First-principles data

tetragonal CdCu2GeSe4, tin atom occupying a selenium lattice site, 1 out of 16; PET-MAD-S 1.6 (machine-learned potential); substitutional energy: 2.0 eV
cubic BAs(1 1 0) slab, thickness t = 6.8 Å; HSE06@PBE; ionization potential: 5.7 eV
Y2LaMg2(0 0 1) slab in Cmcm, #63, thickness t = 8.2 Å; vdW-DF-C09; density of states within about 0.2 eV of the Fermi energy: 1.297 states/eV per atom
Al5InP2Sb4 in P1, #1, neutral interstitial oxygen, 36-atom supercell; r2SCAN; max. displacement of host atoms: 0.410 angstrom